At the r2SCAN level, GeSe2 (Fdd2) shows a powder d_eff of 29.5 pm/V, a max. d_SHG (all polarizations parallel) of 52.4 pm/V and a Miller's ratio of 0.221 pm/V.